Simulation summary

- O adsorbed on clean Al(111), coverage 10.9 nm⁻², reaction 1/2 O2(g) → O(surface), 0.83 nm² cell: rev-vdW-DF2//r²SCAN+rVV10 (remark: r2SCAN+rVV10 missed its lab check) ΔEr averaged over coverage from 0 to this value -4.76 eV, mean differential reaction energy over the coverage step from 7.3 per nm² to this coverage -4.93 eV
- mixed H/Cl-terminated Si(100)-(2×1), made from the one-H-per-dimer-atom surface by replacing 3.4 H per nm² with Cl, reaction H(surface) + HCl(g) → Cl(surface) + H2(g), 1.18 nm² cell: r²SCAN+rVV10 (remark: this method missed its lab check on metals) ΔEr averaged over coverage from 0 to this value -0.84 eV, mean differential reaction energy over the coverage step from 1.7 per nm² to this coverage -0.83 eV